First-principles data

compound, symmetry, theory, calculated band gap with spin-orbit coupling [eV], density [g/cm³], energy above competing phases [meV/atom]
Mg8Hg8Si16BiAs31, P1, r²SCANh, 1.35, 5.22, 27